When rhombohedral gallium carbide (Ga4C3) in R-3m, #166 is calculated with GGA-PBEsol, the E_f is 0.50 eV atom⁻¹.

When ZnIn2S2Se2 in C2 is calculated with GGA-PBEsol, the K_0 is 35 GPa.